D019 WIr3 (space group P63/mmc), In substituting for Ir, 1 in 18
functional: r²SCAN
lattice parameter a: 5.532 Å
unit-cell parameter c: 4.432 Å
average of the 12 shortest interatomic distances from the doping site: 2.794 Å
ΔV_atom/V_atom: 1.546 %

KCrS2 (space group R3m), Pb substituting for Cr, 1 in 7
functional: r²SCAN
lattice parameter a: 3.707 Å
unit-cell parameter c: 21.57 Å
average of the 6 shortest interatomic distances from the doping site: 2.745 Å
ΔV_atom/V_atom: 4.406 %

C3NTi3V (space group R3m, No. 160)
functional: r²SCAN
lattice parameter a: 3.013 Å
unit-cell parameter c: 29.42 Å

palmierite-type barium orthovanadate, hafnium replacing vanadium (Hf(V)), 1 of 4 replaced
functional: r²SCAN
lattice parameter a: 5.894 Å
unit-cell parameter c: 21.39 Å
average of the 4 shortest interatomic distances from the doping site: 1.935 Å
ΔV_atom/V_atom: 2.818 %